DFT results

With HSE06, we obtain for a Fe-on-Cd substitution in ordered CdTe0.25Se0.25S0.5 in I-42m a trap level Et − Ev (+/0) of 0.29 eV and a donor ionization energy (+/0) of 1.30 eV.